Computed values

S/Al(110) with 6.7 S atoms nm⁻² adsorbed on the originally clean surface, simulation cell with a 0.90 nm² cross-section parallel to the surface | r2SCAN+rVV10 (remark: a rebuilt layer, which a real surface needn't reach; from a provisional projection) | mean ICOHP of the intact back bonds to Al before the modification (surface Al bonded to 1 S of the added atoms) -2.03 eV | mean ICOHP of the intact back bonds to Al after the modification (surface Al bonded to 1 S of the added atoms) -1.81 eV